First-principles data

Compound & Space group & System & expt. & Theory & Remark & Static dielectric constant \\
\hline
magnesium aluminium oxide spinel & Fd-3m & +1% [110] uniaxial strain & unstrained MgAl2O4 (spinel, Fd-3m): static permittivity = 8.18 (single crystal, at 1 MHz, two-terminal with edge corrections) & r²SCAN & - & 8.0 \\
Sr4PbTe5 & I4/m & - & - & PBEsol & - & 24.7 \\
SrSeO4 (strontium selenate) & I41/a & -0.75% (001) biaxial strain & - & PBEsol & - & 9.9 \\
monoclinic Ba2BiSbO6 & - & +2% [100] uniaxial strain & - & r²SCAN & - & 33.0 \\
Fr3Cs3H2F4 & C2/m & - & - & PBEsol & - & 10.6 \\
ordered In0.2Ga0.8P & I-4m2 & - & - & PBEsol & - & 13.1 \\
CsRb2AgF4 & Imm2 & - & - & r²SCAN & - & 7.2 \\
ZnSiN2 & I-42d & - & - & SOGGA & - & 9.5 \\
InAl4PAs4 & R3m & - & - & r²SCAN & - & 10.8 \\
LaS2 (lanthanum disulphide) & C2/m & - & - & PBEsol & - & 16.3 \\
ordered Mg0.5Zn0.5Te & Pmc21 & +1.2% (100) biaxial strain & - & r²SCAN & - & 8.9 \\
RbPtO6I & P312 & -1.6% (11-20) biaxial strain & - & PBEsol & - & 7.1 \\
Rb2TeBr4I2 & C2/m & - & - & r²SCAN & - & 8.1 \\
15R-SiC & R3m & - & static permittivity = 9.7 (15R, in the basal plane) & PBEsol & - & 10.6 \\
AcLuO3 & Cm & - & - & PBEsol & doubtful: the cell's symmetry or starting geometry may have kept it from a lower structure & 20.4 \\
GaAl3BP5 & R3m & -2% biaxial strain in the (0001) plane & - & PBEsol & doubtful & 11.1 \\
LiInSSe & I212121 & +3% [100] uniaxial strain & - & PBEsol & - & 8.6 \\
SrYAgS3 & Cmcm & - & - & PBEsol & - & 17.9 \\
Ga5AlN6 & Cmmm & -2% biaxial strain in the (001) plane & - & PBEsol & - & 68.5 \\
Sr2ZnWO6 & I4/m & - & Sr(Zn0.5W0.5)O3 (alloy, P21/c): static permittivity = 27.5 (ceramic, at 7.0 GHz) & PBEsol & - & 30.4 \\
Na2HgSiS2Se2 & C2 & - & - & r²SCAN & - & 12.9 \\
CaMg7SeSTe6 & Pm & - & - & PBEsol & - & 8.0 \\
Ca2ThTe2S2 & Cmmm & - & - & r2SCAN+D3(BJ)-ATM & doubtful & 14.1 \\
BaRaCaWO6 & F-43m & - & - & r2SCAN+D3(BJ) & - & 26.7 \\
ScSb2Se3SBr & Cm & - & - & PBEsol & doubtful & 43.9 \\
LaAgMo2O8 (silver lanthanum double molybdate) & I-4 & under an applied pressure of 20 GPa & - & r²SCAN & - & 15.8 \\
Ca4Po3Te & Pm-3m & +3.6% biaxial strain in (001), no Poisson relaxation & - & PBEsol & - & 16.1 \\
Y2SiMoO8 & I-4 & -1.2% biaxial strain in the (001) plane & - & PBEsol & - & 17.5 \\
GeGa2O4 & Ama2 & -1% (010) biaxial strain & - & PBEsol & - & 11.1 \\
MgCdZnSe3 & R3m & - & - & PBEsol & doubtful & 9.6 \\
MgBeCd4Se2Te4 & C2 & uniaxially strained by +2% along [010], zero transverse strain & - & PBEsol & doubtful & 11.1 \\
Sc2Bi3Sb3S12 & R3 & - & - & PBEsol & - & 33.6 \\